First-principles data

| Crystal | Space group | Theory | Result |
|---|---|---|---|
| Y4ScAg5 | P4/mmm | r²SCAN | electron occupation of the 4d subshell per yttrium atom 2.1; occupied Y 4d band center relative to the Fermi level -1.91 eV; electron occupation of the 3d subshell per scandium atom 1.8; occupied Sc 3d band center relative to the Fermi level -1.66 eV; electron occupation of the 4d subshell per silver atom 9.7; occupied Ag 4d band center relative to the Fermi level -5.25 eV |
| Rb2KInCl6 | P21/c | r2SCAN+rVV10 | electron occupation of the 5p subshell per indium atom 1.4; electron occupation of the 3p subshell per chlorine atom 5.6; occupied Cl 3p band center relative to the valence band maximum -0.80 eV |
| C5H4AgN2O6Re | P21/c | r2SCAN+rVV10 | electron occupation of the 2p subshell per oxygen atom 4.7; occupied O 2p band center relative to the valence band maximum -4.13 eV; electron occupation of the 2p subshell per nitrogen atom 3.3; occupied N 2p band center relative to the valence band maximum -5.35 eV; electron occupation of the 1s subshell per hydrogen atom 0.5; occupied H 1s band center relative to the valence band maximum -7.03 eV |
| CsZn2(BO3)F2 | R32 | r²SCAN | electron occupation of the 5p subshell per cesium atom 6.0; occupied Cs 5p band center relative to the valence band maximum -5.79 eV; electron occupation of the 3d subshell per zinc atom 9.9; occupied Zn 3d band center relative to the valence band maximum -3.80 eV; electron occupation of the 2p subshell per boron atom 1.0; occupied B 2p band center relative to the valence band maximum -4.58 eV |